First-principles data

* hexagonal GaN, Nb_{Ga} defect, charge +1, spin 1/2, about C1 symmetry, nucleus: Ga with 4 N at 1.93 to 1.97 Å, 3.18 Å from the atom with the most spin: HSE06 (remark: the isotropic part lacks core polarization) isotropic ⁶⁹Ga hyperfine coupling a 106 MHz, axial ⁶⁹Ga hyperfine coupling b (A∥ = a + 2b) 3.61 MHz